| Crystal | Space group | System | Method | Remark | ΔHf [eV atom⁻¹] | lab value |
|---|---|---|---|---|---|---|
| Ga6AsP3Sb2 | P1 | - | GGA-PBE | doubtful: it includes the strain energy of another functional's geometry | -0.3 | - |
| Ag6SbAsO8 | P23 | - | PBEsol+D3(BJ) | doubtful: it includes the strain energy of another functional's geometry | -0.5 | - |
| Mo6AlPt | Pm-3 | - | GGA-PBE | - | -0.2 | - |
| Hg2SSe | P3m1 | - | r2SCAN+D4 | doubtful: it includes the strain energy of another functional's geometry | -0.2 | - |
| α-molybdenum digermanide | - | - | optB86b-vdW | doubtful: it includes the strain energy of another functional's geometry | -0.2 | - |
| TiZrHfY | Cm | - | GGA-PBE | - | 0.1 | - |
| W4S3Se4Te | Cm | - | LDA | - | -0.6 | - |
| ScBi2FeO6 | R3 | - | LDA | not the ground state; doubtful: it includes the strain energy of another functional's geometry | -2.0 | - |
| Ga6NP2As3 | Cm | - | r2SCAN+D3(BJ) | doubtful: it includes the strain energy of another functional's geometry | -0.4 | - |
| Al2Ga3InAs2Sb4 | C2 | - | r²SCAN | - | 0.1 | - |
| ZnLi2Ge2O6 | P2 | - | MACE-MPA-0 (machine-learned potential) | - | -1.9 | - |
| trigonal caesium antimony bromide | P-3m1 | - | r2SCAN+D3(BJ)-ATM | - | -1.5 | - |
| B-ditantalum pentoxide | - | - | WC | doubtful: it includes the strain energy of another functional's geometry | -3.1 | Ta2O5 (β): formation enthalpy -489 kcal/mol (powder, 298.15 K, combustion bomb calorimetry) |
| Ga5Al3Te2Se3S3 | P3m1 | - | PET-OMat-S+D3(BJ) (machine-learned potential) | - | -0.6 | - |
| Sc4COCl4 | P2/m | ultrathin sheet, 1 layer | PBE+D3(BJ) | - | -2.1 | - |
| InSc2Y2N5 | I4/mmm | - | rSCAN | - | -1.6 | - |